Within PBEsol+D4, K2CaH3F in Immm (under biaxial strain of +0.5% in the (001) plane) is found to have an E_strain of 0.211 meV/atom and an average in-plane normal stress (+ tensile, − compressive) of 0.357 GPa. Within r²SCAN, Bi2O2Se in I4/mmm (+3% biaxial strain in the (100) plane) is found to have an E_strain of 14.81 meV/atom and an average in-plane normal stress (+ tensile, − compressive) of 4.110 GPa. ZnTe in F-43m (+4.5% shear strain between [001] and [110]) was studied in GGA-PBEsol, where its E_strain equals 5.693 meV/atom and its τ equals 1.454 GPa. In3Al3NP5 in P3m1 ([1-100] axis strained uniaxially by +1%) was studied in GGA-PBEsol, where its E_strain equals 0.592 meV/atom and its applied uniaxial stress (σ > 0 for tension) equals 0.975 GPa. Sr2TaNbO7 in Cm (under biaxial strain of -4.5% in the (001) plane) was studied in r²SCAN, where its E_strain equals 21.87 meV/atom and its average in-plane normal stress (+ tensile, − compressive) equals -4.545 GPa. Li3Sc3Ag3Al2Ga in Imm2 (under biaxial strain of -0.5% in the (001) plane) was studied in r2SCAN+D3(BJ)-ATM, where its E_strain equals 0.304 meV/atom and its average in-plane normal stress (+ tensile, − compressive) equals -0.593 GPa. Within r²SCAN, wurtzite ZnO in P63mc (+1.5% shear strain between [0001] and [11-20]) is found to have an E_strain of 0.327 meV/atom and a τ of 0.586 GPa. Within r2SCAN+rVV10, SrBeSbH in P3m1 ([0001] axis strained uniaxially by +3%) is found to have an E_strain of 3.932 meV/atom and an applied uniaxial stress (σ > 0 for tension) of 2.247 GPa. Within GGA-PBEsol, SrSbBiO6 in P312 (+3% uniaxial deformation along [11-20], cell otherwise fixed) is found to have an E_strain of 8.063 meV/atom and an applied uniaxial stress (σ > 0 for tension) of 5.556 GPa. alpha-quartz SiO2 in P3_221 ([0001] axis strained uniaxially by +0.5%) was studied in Tersoff (force field), where its E_strain equals 0.075 meV/atom and its applied uniaxial stress (σ > 0 for tension) equals 0.316 GPa. KIF2 in P6_3/mmc (under biaxial strain of -3% in the (10-10) plane) was studied in GGA-PBEsol, where its E_strain equals 5.255 meV/atom and its average in-plane normal stress (+ tensile, − compressive) equals -0.971 GPa. Within r²SCAN, B4PAsSb2 in R3m ([11-20] axis strained uniaxially by -1%) is found to have an E_strain of 1.271 meV/atom and an applied uniaxial stress (σ > 0 for tension) of -2.680 GPa. MgZnPb2Br8 in C2/m ([010] axis strained uniaxially by -4.5%) was studied in PET-MAD-S 1.6+D3(BJ) (machine-learned potential), where its E_strain equals 9.139 meV/atom and its applied uniaxial stress (σ > 0 for tension) equals -2.210 GPa. Within GGA-PBEsol, ZrCoAs in F-43m (-2.4% biaxial strain in the (001) plane) is found to have an E_strain of 20.42 meV/atom and an average in-plane normal stress (+ tensile, − compressive) of -8.754 GPa. GaAl2As3 in I-4m2 (under biaxial strain of +1.2% in the (110) plane) was studied in PET-OMAD-S (machine-learned potential), where its E_strain equals 1.912 meV/atom and its average in-plane normal stress (+ tensile, − compressive) equals 1.125 GPa. Si2GeSn in Fmm2 (+1.5% uniaxial strain along [001]) was studied in OFR2, where its E_strain equals 0.801 meV/atom and its applied uniaxial stress (σ > 0 for tension) equals 1.510 GPa. Within r²SCAN, GaPbIO6 in P312 (+1% biaxial strain in the (0001) plane) is found to have an E_strain of 2.262 meV/atom and an average in-plane normal stress (+ tensile, − compressive) of 2.589 GPa. In3GaTe2Se2 in R3m (shear strain of +2.25% between the [1-100] and [11-20] directions) was studied in r2SCAN+rVV10, where its E_strain equals 1.125 meV/atom and its τ equals 0.514 GPa. Within LDA, LiNbO3-type MgTiO3 (+2% uniaxial deformation along [11-20], cell otherwise fixed) is found to have an E_strain of 4.163 meV/atom and an applied uniaxial stress (σ > 0 for tension) of 6.605 GPa. Within r²SCAN, LaCuSnS3 in P21/m (+2% biaxial strain in the (001) plane) (remark: doubtful: it relaxed to a cell whose proportions differ from the given one's by over 8%) is found to have an E_strain of 2.155 meV/atom and an average in-plane normal stress (+ tensile, − compressive) of 0.706 GPa. Within r²SCAN, CdZn3Se2Te2 in Cm (under biaxial strain of +1.2% in the (001) plane) is found to have an E_strain of 1.875 meV/atom and an average in-plane normal stress (+ tensile, − compressive) of 0.910 GPa. Within LAK, Th2N2Se in P-3m1 (+2% uniaxial deformation along [1-100], cell otherwise fixed) is found to have an E_strain of 4.608 meV/atom and an applied uniaxial stress (σ > 0 for tension) of 3.584 GPa. 2H-SnS2 in P-3m1 ([1-100] axis strained uniaxially by -3%) was studied in optPBE-vdW, where its E_strain equals 7.470 meV/atom and its applied uniaxial stress (σ > 0 for tension) equals -3.259 GPa. Within r²SCAN, ordered Cd0.75Zn0.25Te in Amm2 ([100] axis strained uniaxially by -3%) is found to have an E_strain of 4.362 meV/atom and an applied uniaxial stress (σ > 0 for tension) of -1.401 GPa. Within GGA-PBEsol, LiLa2AuO2Te2 in P-4m2 (+1.5% biaxial (001) strain at constant perpendicular cell length) is found to have an E_strain of 5.059 meV/atom and an average in-plane normal stress (+ tensile, − compressive) of 2.495 GPa. Within PET-OMat-S (machine-learned potential), CsSbCl6 in R-3 (under biaxial strain of -2.4% in the (0001) plane) is found to have an E_strain of 0.999 meV/atom and an average in-plane normal stress (+ tensile, − compressive) of -0.208 GPa. Within MACE-MPA-0+D3(BJ) (machine-learned potential), In3Ga4P6As in R3m (+3% biaxial (0001) strain at constant perpendicular cell length) is found to have an E_strain of 21.22 meV/atom and an average in-plane normal stress (+ tensile, − compressive) of 4.610 GPa. Within EAM (force field), Ti3Cu4 in I4/mmm ([001] axis strained uniaxially by -1%) (remark: doubtful: it relaxed to a cell whose proportions differ from the given one's by over 8%) is found to have an E_strain of 0.121 meV/atom and an applied uniaxial stress (σ > 0 for tension) of -0.415 GPa. Within MACE-MPA-0 (machine-learned potential), AlB2-type ZrB2 in P6/mmm (+1% biaxial (10-10) strain at constant perpendicular cell length) is found to have an E_strain of 4.178 meV/atom and an average in-plane normal stress (+ tensile, − compressive) of 6.354 GPa. Within optB88-vdW, InSbSeTe2 in C2/m ([010] axis strained uniaxially by +1%) is found to have an E_strain of 0.495 meV/atom and an applied uniaxial stress (σ > 0 for tension) of 0.493 GPa. AlB4N3P2 in R3m (under biaxial strain of -1% in the (0001) plane) was studied in GFN1-xTB (tight binding), where its E_strain equals 2.582 meV/atom and its average in-plane normal stress (+ tensile, − compressive) equals -4.434 GPa. ordered In0.75Ga0.25Se in R3m ([11-20] axis strained uniaxially by +1.6%) was studied in MACE-MPA-0+D3(BJ) (machine-learned potential), where its E_strain equals 1.310 meV/atom and its applied uniaxial stress (σ > 0 for tension) equals 0.895 GPa.